Relaxed structures from a DFT study of interstitial H near the interface of Al2SiO5 on GaN(0001)

They can include metastable forms and reference structures, such as a clean host or a free molecule. Learned potentials proposed many of the starting structures, and made any amorphous part.

A periodic cell (Al30Ga75H5N75O76Si15, charge +1), relaxed in r2SCAN:
276
Lattice="11.4785 0 0 -0.4415 11.47 0 0.5053 -0.5656 23.5528" pbc="T T T"
N 3.609 0.922 0.045
N 8.1 5.533 0.044
N 1.034 10.132 0.036
N 0.492 1.663 0.058
N 2.735 3.963 0.123
N 10.321 7.835 0.052
N 9.418 10.869 0.061
Ga 8.5 0.725 0.491
Ga 5.412 1.459 0.503
Ga 7.587 3.716 0.544
Ga 9.903 5.997 0.622
Ga 6.792 6.841 0.631
Ga 3.606 7.593 0.574
Ga 5.915 9.831 0.571
Ga 2.837 10.578 0.625
Ga 2.26 2.181 0.705
Ga 10.712 2.999 0.655
Ga 4.518 4.494 0.669
Ga 1.457 5.3 0.661
Ga 0.608 8.336 0.678
Ga 8.969 9.081 0.7
Ga -0.301 11.377 0.714
N 4.975 6.307 0.756
N 8.497 0.685 2.475
N 5.424 1.361 2.48
N 7.614 3.731 2.518
N 5.88 9.852 2.534
N 2.267 2.149 2.623
N 10.71 2.977 2.598
N 1.452 5.296 2.607
N 9.854 6.029 2.57
N 6.909 6.877 2.605
N 3.517 7.723 2.579
N 0.559 8.334 2.601
N 8.994 9.121 2.615
N 2.752 10.652 2.569
N -0.329 11.367 2.629
N 4.458 4.212 2.668
Ga 5.041 6.63 2.86
Ga 6.758 0.147 3.183
Ga 3.651 0.932 3.223
Ga 8.938 2.46 3.182
Ga 5.923 3.073 3.206
Ga 11.155 4.764 3.231
Ga 8.088 5.505 3.217
Ga 10.281 7.814 3.24
Ga 7.241 8.64 3.248
Ga 4.081 9.43 3.229
Ga 9.38 10.901 3.23
Ga 0.518 1.671 3.268
Ga 2.644 3.914 3.262
Ga 1.868 7.072 3.282
Ga 1.012 10.111 3.255
H 4.67 4.881 3.416
N 4.954 6.279 4.981
N 6.737 0.171 5.141
N 8.938 2.451 5.135
N 5.858 3.204 5.144
N 3.64 0.928 5.174
N 0.543 1.683 5.208
N 2.732 3.975 5.192
N 11.149 4.752 5.172
N 8.064 5.505 5.159
N 1.866 7.055 5.209
N 10.274 7.823 5.184
N 7.174 8.598 5.181
N 4.088 9.364 5.173
N 0.998 10.115 5.198
N 9.377 10.881 5.175
Ga 6.699 6.783 5.727
Ga 11.58 -0.1 5.85
Ga 8.496 0.68 5.808
Ga 5.403 1.434 5.806
Ga 2.313 2.191 5.845
Ga 10.695 2.969 5.803
Ga 7.617 3.721 5.788
Ga 4.524 4.513 5.755
Ga 1.429 5.268 5.826
Ga 9.826 6.033 5.796
Ga 3.666 7.548 5.76
Ga 0.558 8.339 5.849
Ga 8.94 9.093 5.822
Ga 5.846 9.864 5.819
Ga 2.759 10.615 5.849
N 5.384 1.448 7.744
N 10.697 2.968 7.749
N 7.605 3.723 7.733
N 4.506 4.509 7.705
N 9.831 6.034 7.733
N 6.697 6.789 7.692
N 3.651 7.554 7.719
N 11.566 -0.105 7.809
N 8.498 0.678 7.754
N 2.304 2.191 7.801
N 1.432 5.27 7.762
N 0.566 8.353 7.796
N 8.934 9.085 7.767
N 5.83 9.863 7.764
N 2.746 10.607 7.805
Ga 8.044 5.531 8.306
Ga 6.721 0.187 8.368
Ga 3.642 0.912 8.429
Ga 0.519 1.687 8.411
Ga 8.937 2.463 8.389
Ga 5.821 3.241 8.36
Ga 2.754 3.999 8.39
Ga 11.147 4.751 8.371
Ga 4.945 6.277 8.393
Ga 1.896 7.057 8.392
Ga 10.276 7.816 8.385
Ga 7.154 8.566 8.368
Ga 4.072 9.314 8.433
Ga 9.347 10.859 8.441
Ga 0.988 10.129 8.493
N 8.06 5.542 10.234
N 6.707 0.216 10.29
N 8.939 2.481 10.346
N 5.804 3.256 10.304
N 11.156 4.745 10.316
N 4.928 6.255 10.35
N 1.89 7.055 10.328
N 10.3 7.804 10.321
N 7.138 8.559 10.311
N 3.632 0.91 10.392
N 0.494 1.681 10.372
N 2.733 3.998 10.355
N 4.064 9.294 10.389
N 9.3 10.848 10.413
N 0.971 10.16 10.506
Ga 5.398 1.46 10.944
Ga 2.279 2.199 10.889
Ga 7.585 3.786 10.851
Ga 1.425 5.295 10.95
Ga 9.818 6.029 10.857
Ga 6.705 6.77 10.89
Ga 5.839 9.874 10.917
Ga 8.436 0.705 10.979
Ga 10.689 2.996 10.982
Ga 4.492 4.503 11.028
Ga 0.574 8.313 10.966
Ga 8.903 9.011 11.021
Ga 11.474 -0.078 11.06
Ga 3.634 7.518 11.115
Ga 2.807 10.589 11.119
H 9.028 8.687 12.507
O 5.973 10.324 12.637
O 7.547 3.819 12.7
O 9.767 5.659 12.702
O 6.805 6.394 12.677
O 8.335 1.068 12.848
O 5.444 1.807 12.806
O 2.219 2.074 12.753
O 1.156 5.465 12.842
O 0.926 8.179 12.795
O 11.058 0.352 12.909
O 11.086 3.144 12.887
O 4.145 4.158 12.886
O 3.54 7.085 12.894
O 3.273 10.492 12.895
Al 7.102 2.252 13.415
Al 0.592 1.758 13.505
Al 11.127 4.824 13.471
Al 8.162 5.427 13.495
Al 3.854 2.243 13.589
Al 2.099 6.689 13.769
Al 9.482 0.157 13.905
Si 6.412 10.058 14.128
O 8.098 10.076 14.052
Si 0.51 8.837 14.221
Al 6.326 7.037 14.283
Si 4.234 4.777 14.409
O 1.292 10.233 14.447
Si 2.829 10.826 14.386
O 10.456 8.916 14.539
O 8.105 7.034 14.605
O 3.445 0.927 14.691
O 5.897 8.632 14.659
O 5.505 5.61 14.846
O 8.673 4.474 14.882
Al 8.794 8.627 14.89
O 2.88 5.496 15.039
O 7.118 2.33 15.095
O 4.066 3.266 15.109
O 1.11 7.55 15.114
O 6.441 -0.312 15.208
O 0.735 1.66 15.176
O 11.155 5.219 15.248
O 9.695 0.69 15.504
O 3.497 10.276 15.84
Si 9.721 4.724 16
Al 11.529 6.731 16.45
O 8.525 9.159 16.484
Al 0.96 0.744 16.557
Si 6.633 2.408 16.573
Al 5.521 -0.342 16.654
Al 3.512 2.35 16.655
O 5.247 1.513 16.841
O 10.051 3.324 16.804
O 1.713 3.469 16.838
Al 2.702 5.001 16.868
O 9.675 6.081 16.937
O 0.675 10.503 16.885
Al 9.432 1.344 17.031
O 6.523 3.878 17.173
O 2.597 0.929 17.278
O 1.43 6.146 17.413
Al 2.567 10.601 17.376
O 3.857 6.567 17.471
O 6.737 6.803 17.545
O 11.09 8.088 17.481
O 7.729 1.643 17.59
Al 11.674 3.21 17.616
O 3.889 3.83 17.711
O 11.263 1.371 17.877
Si 8.107 9.692 17.898
O 6.508 10.181 17.887
Si 0.332 9.374 18.018
O 9.353 -0.307 18.237
Al 8.432 6.746 18.169
Si 5.298 6.876 18.219
O 1.978 9.011 18.194
O 4.127 10.772 18.205
Al 2.435 7.285 18.39
Al 5.438 4.003 18.502
O 8.38 8.413 18.886
O 11.32 4.172 19.019
O 4.876 8.182 19.084
Al 5.286 9.877 19.13
O 11.211 10.182 19.248
Al 10.718 0.147 19.271
O 8.796 5.335 19.277
O 5.359 5.597 19.311
O 9.216 2.6 19.431
Al 7.553 1.923 19.457
Si 9.813 4.148 19.618
O 6.132 2.928 19.685
O 2.248 6.916 20.022
O 7.404 0.357 20.238
O 10.694 0.939 20.905
O 5.478 10.001 20.931
Al 5.602 6.007 21.014
O 10.235 3.877 21.242
O 6.397 7.521 21.25
O 1.757 -0.365 21.298
O 1.45 2.576 21.329
O 2.44 4.703 21.336
O 9.48 7.239 21.279
O 3.002 9.108 21.339
O 8.136 9.813 21.342
O 7.72 2.482 21.386
O 0.321 8.623 21.43
Al 9.469 2.226 21.526
O 4.596 2.381 21.473
O 0.452 6.045 21.479
Si 2.442 6.335 21.508
Si 6.873 10.787 21.459
Si 6.139 2.988 21.603
Al 0.544 4.226 21.614
O 4.113 6.711 21.617
Al 8.01 8.1 21.621
Al 4.644 8.502 21.633
O 6.132 4.597 21.75
Al 0.841 0.997 21.753
Al 3.104 3.157 21.826
Si 1.572 9.609 21.813
Si 10.957 7.304 21.856
H 4.07 0.387 22.578
H 8.614 4.992 22.577
H 9.916 10.236 22.594
N 7.222 -0.362 23.235
N 9.494 1.938 23.421
N 2.343 6.528 23.391
N 6.303 2.683 23.491
N 11.732 4.172 23.53
N 7.782 8.027 23.536
N 4.677 8.776 23.516

A periodic cell (Al30Ga75H5N75O76Si15, net moment 1 μB), relaxed in r2SCAN:
276
Lattice="11.4785 0 0 -0.4415 11.47 0 0.5053 -0.5656 23.5528" pbc="T T T"
N 3.586 0.929 0.008
N 0.458 1.669 0.04
N 10.278 7.854 0.044
N 7.234 8.617 0.026
N 0.992 10.146 0.022
N 2.687 3.974 0.079
N 8.066 5.56 0.061
N 9.376 10.879 0.062
Ga 8.451 0.729 0.489
Ga 5.381 1.502 0.485
Ga 7.567 3.741 0.537
Ga 4.514 4.531 0.546
Ga 3.636 7.545 0.519
Ga 5.845 9.844 0.55
Ga 10.679 3.012 0.627
Ga 1.394 5.32 0.575
Ga 9.868 6.012 0.587
Ga 6.694 6.839 0.608
Ga 0.578 8.344 0.637
Ga 2.816 10.559 0.575
Ga 2.233 2.185 0.653
Ga 8.932 9.088 0.707
Ga -0.338 11.384 0.703
N 8.466 0.692 2.471
N 5.388 1.457 2.471
N 7.591 3.748 2.506
N 4.507 4.515 2.528
N 1.393 5.331 2.539
N 9.819 6.046 2.55
N 3.615 7.57 2.518
N 5.844 9.889 2.517
N 2.753 10.626 2.541
N 2.282 2.203 2.589
N 10.684 2.985 2.577
N 6.721 6.819 2.568
N 0.558 8.343 2.573
N 8.946 9.104 2.624
N -0.349 11.384 2.622
Ga 2.71 4.041 3.009
Ga 5.832 3.238 3.15
Ga 6.711 0.194 3.162
Ga 3.638 0.928 3.181
Ga 0.518 1.704 3.235
Ga 8.903 2.47 3.163
Ga 11.123 4.771 3.19
Ga 8.042 5.534 3.17
Ga 4.948 6.304 3.157
Ga 1.884 7.084 3.208
Ga 10.271 7.821 3.218
Ga 7.155 8.603 3.195
Ga 4.08 9.35 3.165
Ga 1 10.122 3.226
Ga 9.345 10.901 3.215
H 3.521 3.216 4.723
N 6.715 0.19 5.127
N 8.923 2.462 5.122
N 5.826 3.244 5.123
N 2.844 3.895 5.105
N 11.166 4.741 5.142
N 8.059 5.524 5.132
N 4.967 6.318 5.123
N 7.165 8.603 5.149
N 4.076 9.355 5.133
N 3.62 0.941 5.156
N 0.515 1.677 5.188
N 1.891 7.043 5.16
N 10.278 7.822 5.168
N 0.993 10.114 5.177
N 9.359 10.885 5.163
Ga 11.559 -0.116 5.834
Ga 8.481 0.687 5.793
Ga 5.394 1.455 5.79
Ga 10.677 2.966 5.792
Ga 7.609 3.736 5.765
Ga 4.615 4.588 5.844
Ga 1.395 5.308 5.8
Ga 9.824 6.035 5.774
Ga 6.736 6.819 5.769
Ga 3.657 7.581 5.799
Ga 0.56 8.338 5.824
Ga 8.931 9.096 5.794
Ga 5.834 9.872 5.788
Ga 2.76 10.61 5.82
Ga 2.238 2.098 5.896
N 8.501 0.683 7.744
N 5.381 1.462 7.734
N 10.7 2.969 7.74
N 7.604 3.732 7.72
N 1.456 5.254 7.72
N 9.844 6.03 7.716
N 6.713 6.796 7.72
N 3.653 7.561 7.743
N 8.938 9.087 7.749
N 5.83 9.867 7.743
N 11.568 -0.106 7.8
N 2.298 2.189 7.819
N 4.515 4.518 7.756
N 0.578 8.345 7.777
N 2.751 10.611 7.786
Ga 6.721 0.193 8.35
Ga 8.06 5.532 8.313
Ga 3.651 0.905 8.436
Ga 0.506 1.681 8.427
Ga 8.936 2.468 8.381
Ga 5.836 3.24 8.382
Ga 2.764 3.994 8.411
Ga 11.157 4.747 8.364
Ga 4.958 6.296 8.427
Ga 1.902 7.054 8.396
Ga 10.281 7.818 8.368
Ga 7.162 8.581 8.367
Ga 4.076 9.327 8.434
Ga 9.349 10.859 8.436
Ga 0.994 10.129 8.482
N 8.08 5.547 10.24
N 6.714 0.224 10.272
N 8.951 2.487 10.342
N 5.819 3.261 10.323
N 11.177 4.749 10.312
N 1.904 7.044 10.327
N 10.314 7.808 10.306
N 7.149 8.565 10.306
N 3.643 0.907 10.4
N 0.501 1.684 10.381
N 2.748 3.999 10.371
N 4.946 6.259 10.377
N 4.075 9.293 10.387
N 9.312 10.85 10.419
N 0.984 10.163 10.5
Ga 2.289 2.197 10.899
Ga 7.604 3.793 10.86
Ga 9.838 6.036 10.86
Ga 6.726 6.779 10.901
Ga 5.85 9.88 10.901
Ga 8.442 0.709 10.972
Ga 5.409 1.46 10.951
Ga 10.698 3.002 10.992
Ga 1.439 5.294 10.975
Ga 0.588 8.314 10.952
Ga 8.914 9.011 11.017
Ga 11.488 -0.076 11.071
Ga 4.507 4.505 11.06
Ga 3.646 7.522 11.128
Ga 2.82 10.581 11.131
H 9.01 8.632 12.495
O 6.016 10.351 12.609
O 7.575 3.836 12.708
O 9.795 5.678 12.709
O 6.839 6.408 12.688
O 8.348 1.09 12.841
O 5.454 1.819 12.809
O 2.233 2.098 12.761
O 0.968 8.174 12.765
O 11.087 0.374 12.923
O 11.097 3.16 12.898
O 4.161 4.165 12.927
O 1.188 5.453 12.874
O 3.574 7.076 12.906
O 3.316 10.421 12.896
Al 7.111 2.266 13.412
Al 0.615 1.782 13.526
Al 11.14 4.835 13.5
Al 8.193 5.433 13.513
Al 3.865 2.243 13.613
Al 2.152 6.663 13.799
Al 9.504 0.191 13.896
O 8.14 10.101 14.019
Si 6.452 10.087 14.099
Si 0.553 8.826 14.189
Al 6.351 7.048 14.292
O 1.33 10.214 14.442
Si 2.874 10.795 14.384
Si 4.276 4.77 14.458
O 10.494 8.886 14.477
O 3.461 0.893 14.649
O 8.128 7.039 14.627
O 5.944 8.658 14.633
O 8.757 4.481 14.886
O 5.558 5.605 14.86
Al 8.835 8.638 14.851
O 7.108 2.416 15.081
O 4.083 3.256 15.146
O 2.946 5.518 15.11
O 1.159 7.551 15.093
O 6.471 -0.267 15.156
O 0.789 1.747 15.2
O 11.195 5.255 15.274
O 9.727 0.769 15.474
O 3.551 10.28 15.849
Si 9.764 4.768 16.039
Al 0.094 6.768 16.437
O 8.63 9.241 16.424
Al 5.609 -0.362 16.646
Al 1.061 0.843 16.581
Si 6.669 2.452 16.574
O 5.303 1.534 16.841
Al 3.628 2.413 16.758
O 10.106 3.386 16.877
O 0.755 10.595 16.877
Al 9.489 1.387 17.018
O 1.765 3.527 16.988
Al 2.774 5.058 16.972
O 9.695 6.128 16.96
O 6.608 3.907 17.218
O 2.687 0.994 17.309
O 1.457 6.194 17.425
O 11.154 8.163 17.404
Al 2.653 10.653 17.395
O 7.767 1.615 17.519
Al 11.713 3.257 17.727
O 3.887 6.627 17.685
O 6.706 6.803 17.717
O 6.526 10.142 17.748
O 4.006 3.902 17.752
Si 8.14 9.715 17.83
O 11.307 1.405 17.892
Si 0.385 9.439 17.971
O 9.357 -0.265 18.233
Al 8.425 6.753 18.222
O 2.02 9.074 18.194
O 4.208 10.825 18.215
Al 2.409 7.344 18.44
Si 5.318 6.917 18.51
Al 5.562 4.097 18.59
O 8.43 8.46 18.828
O 11.313 4.11 19.196
Al 5.44 10.08 19.21
O 11.233 10.205 19.21
Al 10.741 0.159 19.251
O 8.81 5.319 19.262
O 4.96 8.32 19.268
Al 7.532 1.73 19.373
O 9.156 2.548 19.425
O 5.386 5.602 19.538
O 6.193 2.823 19.629
Si 9.737 4.095 19.66
O 7.082 0.084 19.947
O 2.058 6.973 20.041
O 10.673 0.909 20.899
O 5.346 10.034 21.074
O 1.744 -0.364 21.282
O 7.658 1.972 21.329
O 1.411 2.571 21.283
O 10.086 3.818 21.288
O 2.321 4.734 21.291
O 9.381 7.314 21.279
O 6.354 7.506 21.327
O 2.927 9.051 21.345
O 8.039 9.872 21.33
O 4.602 2.624 21.405
O 0.259 6.025 21.442
O 0.231 8.653 21.435
Al 9.425 2.142 21.537
Si 6.236 2.938 21.496
Al 0.442 4.237 21.517
O 6.697 4.481 21.485
Al 5.674 5.883 21.484
Si 2.425 6.363 21.477
O 4.054 6.685 21.483
Al 4.608 8.444 21.509
Si 6.75 10.815 21.467
Al 0.826 0.996 21.739
Al 7.928 8.153 21.676
Al 3.04 3.213 21.776
Si 10.866 7.322 21.837
Si 1.517 9.599 21.797
H 4.048 0.359 22.54
H 8.531 5.003 22.593
H 9.885 10.238 22.596
N 7.173 -0.332 23.241
N 2.309 6.538 23.343
N 9.458 1.937 23.425
N 6.311 2.697 23.401
N 11.679 4.173 23.477
N 5.474 5.729 23.508
N 4.628 8.745 23.478

A periodic cell (Al30Ga75H5N75O76Si15, charge +1), relaxed in HSE06:
276
Lattice="11.4785 0 0 -0.4415 11.47 0 0.5053 -0.5656 23.5528" pbc="T T T"
N 8.108 5.524 0.029
N 3.601 0.925 0.055
N 0.482 1.661 0.067
N 2.691 3.948 0.083
N 10.307 7.835 0.065
N 1.023 10.132 0.051
N 9.406 10.867 0.077
Ga 8.486 0.723 0.494
Ga 5.407 1.466 0.505
Ga 7.579 3.715 0.54
N 4.962 6.285 0.454
Ga 6.797 6.84 0.547
Ga 3.583 7.593 0.491
Ga 4.488 4.423 0.566
Ga 9.896 5.996 0.631
Ga 5.896 9.833 0.567
Ga 2.829 10.577 0.631
Ga 2.249 2.183 0.714
Ga 10.701 2.998 0.658
Ga 1.44 5.294 0.651
Ga 0.596 8.334 0.68
Ga 8.957 9.081 0.714
Ga -0.313 11.378 0.726
Ga 4.961 6.299 2.419
N 8.484 0.687 2.478
N 5.415 1.434 2.489
N 7.604 3.74 2.514
N 3.572 7.62 2.544
N 5.865 9.868 2.53
N 2.298 2.193 2.634
N 10.7 2.979 2.6
N 4.503 4.438 2.578
N 1.445 5.297 2.598
N 9.839 6.033 2.578
N 6.805 6.825 2.563
N 0.565 8.332 2.606
N 8.956 9.1 2.631
N 2.77 10.623 2.579
N -0.332 11.375 2.64
Ga 6.732 0.178 3.177
Ga 3.657 0.931 3.215
Ga 8.918 2.467 3.178
Ga 5.849 3.218 3.186
Ga 2.755 3.994 3.234
Ga 11.157 4.764 3.228
Ga 8.058 5.517 3.201
Ga 10.277 7.816 3.241
Ga 7.173 8.589 3.224
Ga 4.095 9.349 3.208
Ga 9.362 10.895 3.227
Ga 0.535 1.696 3.263
Ga 1.888 7.064 3.266
Ga 1.014 10.114 3.255
H 4.918 6.282 4.388
N 6.729 0.172 5.138
N 8.927 2.462 5.135
N 5.842 3.222 5.145
N 3.639 0.932 5.171
N 0.54 1.691 5.204
N 2.746 3.986 5.186
N 11.152 4.757 5.171
N 8.054 5.52 5.158
N 1.872 7.062 5.207
N 10.268 7.826 5.186
N 7.164 8.59 5.175
N 4.081 9.352 5.169
N 0.995 10.119 5.198
N 9.37 10.888 5.173
N 4.951 6.286 5.392
Ga 11.577 -0.093 5.84
Ga 8.489 0.687 5.801
Ga 5.404 1.441 5.795
Ga 2.308 2.2 5.828
Ga 10.69 2.974 5.797
Ga 7.606 3.731 5.787
Ga 4.504 4.445 5.844
Ga 1.434 5.27 5.823
Ga 9.828 6.033 5.792
Ga 6.77 6.813 5.835
Ga 0.55 8.343 5.845
Ga 8.933 9.103 5.811
Ga 5.839 9.864 5.816
Ga 2.759 10.624 5.84
Ga 3.605 7.611 5.874
N 8.494 0.685 7.749
N 5.385 1.454 7.739
N 10.695 2.973 7.744
N 7.601 3.73 7.735
N 9.831 6.036 7.731
N 11.567 -0.1 7.801
N 2.302 2.2 7.792
N 4.501 4.496 7.774
N 1.435 5.275 7.763
N 6.715 6.8 7.767
N 3.635 7.572 7.796
N 0.562 8.357 7.794
N 8.928 9.092 7.762
N 5.827 9.864 7.766
N 2.747 10.614 7.801
Ga 8.057 5.526 8.334
Ga 6.718 0.191 8.365
Ga 3.64 0.922 8.421
Ga 0.52 1.692 8.401
Ga 8.936 2.468 8.383
Ga 5.828 3.234 8.386
Ga 2.742 3.997 8.415
Ga 11.149 4.755 8.368
Ga 4.943 6.28 8.425
Ga 1.876 7.059 8.42
Ga 10.27 7.822 8.379
Ga 7.158 8.586 8.399
Ga 9.349 10.868 8.43
Ga 4.07 9.337 8.463
Ga 0.987 10.135 8.485
N 6.708 0.22 10.289
N 8.945 2.486 10.341
N 5.813 3.257 10.324
N 11.159 4.75 10.313
N 8.069 5.54 10.253
N 1.882 7.056 10.345
N 10.3 7.808 10.315
N 7.141 8.571 10.336
N 3.635 0.918 10.384
N 0.498 1.687 10.363
N 2.728 4 10.373
N 4.932 6.259 10.376
N 4.065 9.304 10.411
N 9.304 10.859 10.401
N 0.97 10.166 10.498
Ga 5.398 1.461 10.95
Ga 2.28 2.2 10.893
Ga 7.595 3.785 10.864
Ga 9.826 6.034 10.861
Ga 6.713 6.773 10.901
Ga 5.84 9.885 10.934
Ga 8.439 0.712 10.97
Ga 10.695 3 10.977
Ga 4.493 4.502 11.037
Ga 1.422 5.297 10.963
Ga 0.57 8.322 10.968
Ga 8.913 9.024 11.017
Ga 11.475 -0.067 11.05
Ga 3.629 7.522 11.123
Ga 2.803 10.601 11.119
H 9.075 8.718 12.509
O 5.975 10.339 12.65
O 7.56 3.817 12.709
O 9.778 5.659 12.702
O 6.828 6.394 12.684
O 8.337 1.071 12.838
O 5.444 1.814 12.809
O 2.224 2.071 12.754
O 0.924 8.188 12.79
O 11.062 0.365 12.899
O 11.099 3.149 12.88
O 4.145 4.158 12.894
O 1.157 5.465 12.851
O 3.533 7.087 12.899
O 3.264 10.527 12.894
Al 7.105 2.252 13.416
Al 0.597 1.761 13.506
Al 11.129 4.823 13.476
Al 8.179 5.425 13.499
Al 3.855 2.247 13.594
Al 2.105 6.68 13.777
Al 9.487 0.169 13.897
O 8.113 10.081 14.043
Si 6.431 10.061 14.129
Si 0.521 8.834 14.219
Al 6.348 7.034 14.286
Si 4.243 4.779 14.414
Si 2.833 10.838 14.39
O 10.47 8.912 14.537
O 1.308 10.222 14.454
O 8.122 7.034 14.607
O 5.925 8.63 14.648
O 3.441 0.937 14.7
O 5.513 5.615 14.838
O 8.705 4.477 14.88
Al 8.808 8.63 14.881
O 2.894 5.495 15.048
O 7.122 2.336 15.092
O 4.077 3.269 15.112
O 1.119 7.545 15.104
O 6.465 -0.318 15.214
O 0.743 1.661 15.175
O 11.171 5.225 15.25
O 9.7 0.709 15.489
O 3.514 10.29 15.834
Si 9.744 4.733 16.004
Al 11.546 6.736 16.445
O 8.545 9.162 16.473
Al 0.997 0.765 16.561
Si 6.65 2.402 16.571
Al 5.54 -0.348 16.651
Al 3.544 2.35 16.658
O 5.267 1.508 16.837
O 10.072 3.338 16.81
O 1.727 3.466 16.855
Al 2.716 4.996 16.876
O 9.693 6.089 16.936
O 0.711 10.524 16.888
Al 9.452 1.341 17.023
O 6.54 3.866 17.178
O 2.627 0.939 17.288
O 1.443 6.144 17.406
Al 2.593 10.609 17.373
O 3.866 6.57 17.499
O 11.124 8.102 17.464
O 7.748 1.629 17.573
Al 11.686 3.211 17.624
O 6.738 6.79 17.58
O 3.911 3.829 17.709
O 11.277 1.37 17.869
Si 8.123 9.684 17.886
O 6.525 10.159 17.871
Si 0.361 9.385 18.006
O 9.367 -0.312 18.233
Al 8.441 6.736 18.173
O 2.001 9.017 18.183
O 4.154 10.768 18.198
Si 5.302 6.873 18.258
Al 2.434 7.287 18.388
Al 5.459 4 18.506
O 8.402 8.407 18.87
O 11.33 4.148 19.041
O 4.893 8.19 19.108
Al 5.319 9.891 19.136
O 11.236 10.189 19.234
Al 10.733 0.145 19.26
O 8.818 5.321 19.262
O 5.353 5.586 19.334
Al 7.568 1.871 19.439
O 9.223 2.578 19.41
Si 9.813 4.124 19.609
O 6.152 2.888 19.662
O 2.207 6.925 20.015
O 7.321 0.291 20.177
O 10.693 0.923 20.902
O 5.448 9.986 20.946
Al 5.607 5.982 21.052
O 10.214 3.859 21.238
O 1.753 -0.371 21.319
O 7.728 2.368 21.347
O 1.424 2.568 21.32
O 2.394 4.703 21.317
O 9.46 7.249 21.296
O 6.38 7.513 21.271
O 8.109 9.818 21.341
O 4.59 2.455 21.44
O 2.973 9.08 21.356
Al 9.476 2.205 21.528
Si 6.17 2.972 21.539
O 0.425 6.049 21.483
Si 2.406 6.334 21.492
O 0.295 8.63 21.455
Si 6.838 10.78 21.455
Al 0.519 4.225 21.61
O 6.292 4.574 21.647
O 4.087 6.69 21.589
Al 7.991 8.11 21.627
Al 4.624 8.484 21.609
Al 0.832 0.99 21.763
Al 3.069 3.158 21.794
Si 1.555 9.602 21.831
Si 10.937 7.307 21.869
H 4.055 0.38 22.589
H 8.639 4.966 22.564
H 9.907 10.228 22.613
N 7.206 -0.364 23.235
N 9.487 1.933 23.423
N 6.317 2.664 23.427
N 2.316 6.526 23.371
N 11.715 4.171 23.529
N 7.774 8.041 23.538
N 4.661 8.778 23.502
